Task: estimate the RPBE//rev-vdW-DF2 result for Cu(Me-amd) adsorbed on Cu(111) (Me-amd: N,N'-dimethylacetamidinate) (remark: the same calculation in rev-vdW-DF2 missed its lab check).
Answer: adsorption energy, with more negative values meaning stronger binding -1.47 eV and energy of formation from Cu(s), CH4(g), NH3(g) and H2(g) 6.50 eV

Q: What does r2SCAN with a full core hole give for an O atom (neighbours Ga at 1.90 Å (which has 5 O), Ga at 1.93 Å (5 O), Zn at 1.95 Å (4 O), In at 2.28 Å (6 O)) in amorphous oxide with a metal composition of In:Ga:Zn = 4:2:3 (pristine structure from quench run 1, 1 eV line broadening, absolute energy scale set by the measured peak of ZnO) (remark: such values missed their lab check; a learned potential made the glass)?
A: The O K-edge onset energy (σ = 0.25 Mb) is 532.79 eV, the O K-edge XAS centroid (528–548 eV) is 538.80 eV, the energy of the 1st of 2 peaks in the oxygen K-edge X-ray absorption spectrum is 534.8 eV and the energy of the 2nd of 2 maxima in the oxygen K-edge X-ray absorption spectrum is 538.6 eV.

Task: estimate the ωB97M-V//ωB97X-D3(BJ) result for the gas-phase dissociation Co(allyl)(CO)2⁻ → Co(CO)2⁻ + allyl (remark: not checked against measurements; the double hybrid and the other functionals disagree; a ground state's spin is unsure; spin-contaminated).
Answer: 0 K dissociation energy 2.49 eV

Task: estimate the r2SCAN on r2SCAN+rVV10 geometries result for a surface O atom (bonded to Si, and to Ru of the adsorbate; accepting an H bond from O; 0.4 Å below the adsorbate-free surface's top heavy atom) beside the adsorbed product of the step O-H* + RuCp2 → O-Ru(C5H5)* + CpH on α-cristobalite SiO2(101) with 4.9 single silanols per nm² (coverage 0.61 per nm²) (remark: the product may have lower forms).
Answer: initial-state Bader charge of O (no core hole) -1.46 e and Bader charge on core-ionised O, counting the hole's positive charge -0.85 e

Task: estimate the ωB97M-V//ωB97X-D3(BJ) result for the gas-phase dissociation SiH2(OSiMe3)⁻ → SiH(OSiMe3) + H⁻ (remark: not checked against measurements).
Answer: 0 K dissociation energy 2.92 eV

Q: What does LAK on r2SCAN geometries give for an O atom (neighbours Ga at 1.92 Å (which has 4 O), Ga at 1.94 Å (4 O), Zn at 1.99 Å (5 O), In at 2.28 Å (6 O); 2.47 Å from the defect) at an O vacancy (charge +2; the missing O was bonded to 2 In and 1 Ga; nearest metals Ga at 2.4 Å, In at 2.5 Å, In at 2.5 Å, Ga at 3.0 Å and Zn at 3.1 Å) in InGaZnO4 with an amorphous structure (remark: such values missed their lab check; a learned potential made the glass)?
A: The ¹⁷O C_Q is -2.61 MHz and the electric field gradient asymmetry parameter is 0.86.

Task: estimate the r2SCAN (VASP) result for Al on Si's site at the intrinsic stacking fault on (111) in Si (Fd-3m) (charge 0, with its carrier, as in a heavily doped crystal, relative to its site in the bulk) (remark: not checked against measurements).
Answer: E_site at d = 0.4 Å from the fault center (hexagonal layer) -0.136 eV, E_site at d = 2.8 Å from the fault center (hexagonal layer) -0.096 eV, site energy at 3.6 Å from the fault center (cubic stacking) -0.081 eV, site energy at 5.9 Å from the fault center (cubic stacking) -0.024 eV and site energy at 9.8 Å from the fault center (cubic stacking) -0.005 eV

Q: What does r2SCAN+rVV10 give for a free-standing (-111) film of 6 cation layers cut from monoclinic (P21/c) HfO2 (bare, doped with 1 Mg for Hf and 1 O vacancy per 44 Å² cell, dopants in the second cation layer) (remark: this method missed its lab check)?
A: The segregation energy from the film's middle (negative if favorable) is -0.312 eV per Mg.

Q: What does optB88-vdW//rev-vdW-DF2 give for the reaction Mo(PF3)6(g) + 9 H2(g) + 6 NH3(g) → Mo(s) + 3 N2(g) + 6 PH3(g) + 18 HF(g) (remark: this method missed its lab check, putting depositions too far uphill)?
A: The reaction energy (electronic) is 17.04 eV, the Gibbs reaction energy at 200 °C, all gases at 1 bar each is 7.55 eV, the Gibbs reaction energy at 300 °C, all gases at 1 bar each is 5.73 eV and the Gibbs reaction energy at 400 °C, all gases at 1 bar each is 3.92 eV.

Q: What does optB88-vdW//rev-vdW-DF2 give for the Al(CH3)Cl* fragmentation step giving AlCl* + CH3* on an Ru(0001) slab (remark: this method puts whole depositions too far uphill)?
A: The ΔE_rxn (species adsorbed separately) is -0.21 eV.

Task: estimate the ωB97M-V//ωB97X-D3(BJ) result for the gas-phase dissociative electron attachment e⁻ + InCl2(OtBu) → InCl2 + OtBu⁻ (remark: not checked against measurements).
Answer: thermochemical onset at 0 K 1.27 eV

Task: estimate the DFT-r2SCAN result for H trapped at a vacancy in gold (Fm-3m) (exposed to H2 gas at 1 bar, equilibrium vacancy population, compound formation suppressed) (remark: not checked against measurements).
Answer: log₁₀ ceq (dissolved H atoms per host atom, T = 100 °C) -15.7, log₁₀ ceq (dissolved H atoms per host atom, T = 400 °C) -9.8 and log₁₀ ceq (dissolved H atoms per host atom, T = 800 °C) -7.0

Q: What does harmonic transition-state theory on rev-vdW-DF2 give for scission of chemisorbed CH3Cl into adsorbed CH3 and adsorbed Cl on CsCl-type RuSi(110) with Ru/Si termination (remark: this method missed its lab check on barriers)?
A: The log10(kf/s⁻¹) at 200 °C is 1.2, the log10(kf/s⁻¹) at 300 °C is 3.3, the log10(kf/s⁻¹) at 400 °C is 4.9, the base-10 logarithm of the per-site reverse rate constant in s⁻¹ at 300 °C and unit coverages is -1.8 and the log10 of the reaction probability per gas-surface collision at 300 °C is -8.0.

Q: What does r2SCAN-D4//ωB97X-D3(BJ) give for gaseous VBr2 (name: vanadium dibromide) (remark: not checked against measurements)?
A: The vertical IP is 9.00 eV, the adiabatic ionization energy (AIE) is 8.57 eV, the VEA is 1.63 eV, the adiabatic electron affinity (EA_a) is 1.75 eV and the anion VDE is 1.98 eV.

Task: estimate the scalar-relativistic r2SCAN result for a free pair of neutral calcium and osmium atoms (lowest electronic state identified).
Answer: energy separation of the two lowest-lying electronic configurations found at an internuclear distance of 0.3 Å 0.40 eV, energy separation of the two lowest-lying electronic configurations found at an internuclear distance of 1.5 Å 0.95 eV, energy separation of the two lowest-lying electronic configurations found at an internuclear distance of 1.6 Å 0.27 eV, energy separation of the two lowest-lying electronic configurations found at an internuclear distance of 1.8 Å 0.63 eV and energy separation of the two lowest-lying electronic configurations found at an internuclear distance of 2 Å 0.38 eV

Task: estimate the r2SCAN on r2SCAN+rVV10 geometries result for a surface Si atom (bonded to 2 Si and 4 Ti, and to S of the adsorbate; 0.1 Å above the adsorbate-free surface's top heavy atom) beside reacted H2S (split into SH (on Si and Ti) and H (on Si and Ti)) on bare TiSi2 (001) substrate (C54 phase) (coverage 0.64 × 10¹⁴ cm⁻²) (remark: the thin slab distorts; the surface is metastable, as it has a lower form; other products may be lower).
Answer: initial-state Bader charge of Si (no core hole) -0.08 e and Bader charge on core-ionised Si, counting the hole's positive charge -0.70 e